Cs$_2$AuInH$_6$ (Cm, no. 8) | rev-vdW-DF2 | calculated E$_g$^dir 3.675 eV
InAl$_2$As$_3$ (Imm2, no. 44), P = 1 GPa | PBEsol0 | calculated E$_g$^dir 2.548 eV